Computed values

Crystal, Symmetry, Functional, DOS at EF with SOC [per eV per atom]
Fe3Pd3Pt2, Pmmm, DFT-r2SCAN, 0.56